{"compound": "Pb2ZrTiO6", "space_group": "R3m", "system": "Nb on Zr's site", "method": "DD-RSH-CAM", "remark": "less sure for a partly filled d or f shell; this method missed its lab check", "(+/0) charge transition level above the VBM [eV]": 3.24, "(+/0) charge transition level below the CBM [eV]": 1.15}
{"compound": "Al2Y", "space_group": "Fd-3m", "system": "yttrium self-interstitial, in an open site, not as a dumbbell, lowest such form found", "method": "PBEsol + dilute-defect thermodynamics with r2SCAN vibrations", "remark": "not checked against measurements", "base-10 logarithm of the equilibrium number of defects per lattice site at 400 °C in the stoichiometric compound": -39.0, "log10 ceq (per lattice site) at 400 °C, Al-rich by 0.2 at.%": -44.6, "log10 ceq (per lattice site) at 400 °C, Y-rich by 0.2 at.%": -33.3}
{"compound": "bromellite (beryllium oxide)", "system": "substitutional indium on the beryllium site, charge +1", "method": "DFT-HSE06", "remark": "from a small supercell, whose images affect the defect strongly", "on-site spring constant k_min of indium in the most compliant direction [eV/Å²]": 28.8, "intermediate principal on-site spring constant k_mid of indium [eV/Å²]": 31.0, "largest eigenvalue of the on-site force-constant matrix of In [eV/Å²]": 31.0}
{"compound": "amorphous Al2O3 film on amorphous SiO2", "system": "O atom (bonded to 3 Al at 1.73 to 1.88 Å; 3.7 Å from the defect's centre; 5.4 Å into the amorphous Al2O3 from the interface) at an O vacancy (charge 0; 4.4 Å into the amorphous Al2O3 from the interface) in a stack", "method": "PBEsol ΔSCF on HSE06 geometries", "remark": "atoms' shifts narrowly missed their lab check; one small model of the interface; includes a wider rearrangement of the stack; atoms move off their sites", "O 1s BE shift vs. the same atom without the defect [eV]": 0.77, "O 1s chemical shift due to initial-state effects, relative to the same atom in the defect-free system [eV]": 0.73, "O 1s chemical shift due to final-state effects, relative to the same atom in the defect-free system [eV]": 0.04}